RaCm₂F₈ (space group No. 12) by r2SCAN -> theoretical band-gap energy (incl. SOC) 3.92 eV